DFT results

DFT (r2SCAN) run on Ba3In2O6 (I4/mmm) finished: mean Bader charge (Ba) = 1.55 e, mean Bader charge (In) = 1.82 e, mean Bader charge (O) = -1.38 e
r2SCAN+rVV10 run on C₁₃H₁₁CoNO₆ (P1̄) finished: mean Bader charge (N) = -1.36 e, mean Bader charge (H) = 0.29 e, mean Bader charge (Co) = 1.40 e, mean Bader charge (C) = 0.33 e, mean Bader charge (O) = -1.26 e
DFT (r2SCAN) run on Sn₃Co₂Zr₃ (Cmcm) finished: mean Bader charge (Zr) = 1.40 e, mean Bader charge (Co) = -0.88 e, mean Bader charge (Sn) = -0.81 e
r2SCAN+rVV10 run on C14H10BrN3 (Cc) finished: mean Bader charge (C) = 0.14 e, mean Bader charge (H) = 0.11 e, mean Bader charge (N) = -0.96 e, mean Bader charge (Br) = -0.10 e
r2SCAN+rVV10 run on La₅NaSe₈ (I4̄) finished: mean Bader charge (Na) = 0.86 e, mean Bader charge (La) = 1.82 e, mean Bader charge (Se) = -1.25 e
r2SCAN+rVV10 run on Bi₂PrK₃Se₆ (C2/m) finished: mean Bader charge (K) = 0.80 e, mean Bader charge (Pr) = 1.89 e, mean Bader charge (Bi) = 1.20 e, mean Bader charge (Se) = -1.11 e
r2SCAN+rVV10 run on ZrSc₃K₃Te₈ (R3̄m) finished: mean Bader charge (K) = 0.79 e, mean Bader charge (Sc) = 1.71 e, mean Bader charge (Zr) = 1.86 e, mean Bader charge (Te) = -1.17 e
DFT (r2SCAN) run on ZnCa₂Si₃ (Imm2) finished: mean Bader charge (Ca) = 1.37 e, mean Bader charge (Zn) = -0.38 e, mean Bader charge (Si) = -0.79 e
DFT (r2SCAN) run on Al₂AgCa₅ (I4/mcm) finished: mean Bader charge (Ca) = 1.26 e, mean Bader charge (Ag) = -2.15 e, mean Bader charge (Al) = -2.07 e
r2SCAN+rVV10 run on PON₃F₂ (P1̄) finished: mean Bader charge (P) = 3.84 e, mean Bader charge (O) = -1.50 e, mean Bader charge (N) = -0.23 e, mean Bader charge (F) = -0.82 e
r2SCAN+rVV10 run on In₂RbCsCl₄ (P2/m) finished: mean Bader charge (Cs) = 0.84 e, mean Bader charge (Rb) = 0.86 e, mean Bader charge (In) = 0.78 e, mean Bader charge (Cl) = -0.81 e
DFT (r2SCAN) run on Cu2AlSe2S (Cc) finished: mean Bader charge (Cu) = 0.53 e, mean Bader charge (Al) = 2.24 e, mean Bader charge (Se) = -1.09 e, mean Bader charge (S) = -1.12 e
DFT (r2SCAN) run on Ru₂AcB₂ (Fddd) finished: mean Bader charge (Ac) = 1.71 e, mean Bader charge (Ru) = -0.48 e, mean Bader charge (B) = -0.38 e
r2SCAN+rVV10 run on GaAgP₂Se₆ (Pbca) finished: mean Bader charge (Ag) = 0.34 e, mean Bader charge (Ga) = 1.05 e, mean Bader charge (P) = 0.41 e, mean Bader charge (Se) = -0.37 e
DFT (r2SCAN) run on V₃BiBa₂O₁₁ (P2₁/c) finished: mean Bader charge (Ba) = 1.69 e, mean Bader charge (Bi) = 2.08 e, mean Bader charge (V) = 2.23 e, mean Bader charge (O) = -1.11 e
DFT (r2SCAN) run on Ni₁₇Co₁₂ (I4̄3m) finished: mean Bader charge (Co) = 0.08 e, mean Bader charge (Ni) = -0.06 e
DFT (r2SCAN) run on Ge₇Si₉ (Pm) finished: mean Bader charge (Ge) = -0.21 e, mean Bader charge (Si) = 0.16 e
DFT (r2SCAN) run on SnGaV₆ (Pm3̄) finished: mean Bader charge (V) = 0.41 e, mean Bader charge (Ga) = -1.14 e, mean Bader charge (Sn) = -1.31 e
DFT (r2SCAN) run on DyHg3 (P63/mmc) finished: mean Bader charge (Dy) = 1.64 e, mean Bader charge (Hg) = -0.55 e
r2SCAN+U run on Pu₂Br₂Cl₃ (C2/m) finished: mean Bader charge (Pu) = 1.82 e, mean Bader charge (Br) = -0.70 e, mean Bader charge (Cl) = -0.75 e
DFT (r2SCAN) run on Sc₂Ca (P4/nmm) finished: mean Bader charge (Ca) = 0.98 e, mean Bader charge (Sc) = -0.49 e
r2SCAN+U run on Mo₂Ca₃O₇ (Cmc2₁) finished: mean Bader charge (Ca) = 1.59 e, mean Bader charge (Mo) = 2.32 e, mean Bader charge (O) = -1.34 e
r2SCAN+rVV10 run on TiC5H5Cl3 (P21/m) finished: mean Bader charge (Ti) = 1.95 e, mean Bader charge (C) = -0.16 e, mean Bader charge (H) = 0.12 e, mean Bader charge (Cl) = -0.58 e
r2SCAN+rVV10 run on PaLi₂Te₃ (C2/m) finished: mean Bader charge (Li) = 0.90 e, mean Bader charge (Pa) = 1.91 e, mean Bader charge (Te) = -1.24 e
r2SCAN+rVV10 run on C12H12CrO6 (R3) finished: mean Bader charge (Cr) = 1.18 e, mean Bader charge (H) = 0.22 e, mean Bader charge (C) = 0.29 e, mean Bader charge (O) = -1.22 e
r2SCAN+rVV10 run on AlSiPo (R-3m) finished: mean Bader charge (Al) = 1.80 e, mean Bader charge (Si) = -0.56 e, mean Bader charge (Po) = -1.24 e
DFT (r2SCAN) run on VCrB (Pnma) finished: mean Bader charge (V) = 1.07 e, mean Bader charge (Cr) = 0.34 e, mean Bader charge (B) = -1.41 e
r2SCAN+rVV10 run on C₉H₃F₅O₂ (P1̄) finished: mean Bader charge (C) = 0.54 e, mean Bader charge (H) = 0.30 e, mean Bader charge (O) = -1.23 e, mean Bader charge (F) = -0.67 e
DFT (r2SCAN) run on Sc6GeTe5 (C2/m) finished: mean Bader charge (Sc) = 1.54 e, mean Bader charge (Ge) = -2.21 e, mean Bader charge (Te) = -1.41 e
r2SCAN+U run on Cr₃Mn₅O₁₆ (Cm) finished: mean Bader charge (Mn) = 2.01 e, mean Bader charge (Cr) = 2.05 e, mean Bader charge (O) = -1.01 e
DFT (r2SCAN) run on Sc₆ZnSe₅ (C2/m) finished: mean Bader charge (Zn) = -1.99 e, mean Bader charge (Sc) = 1.58 e, mean Bader charge (Se) = -1.50 e
DFT (r2SCAN) run on Y₂CH₂ (P3̄m1) finished: mean Bader charge (Y) = 1.87 e, mean Bader charge (C) = -2.25 e, mean Bader charge (H) = -0.74 e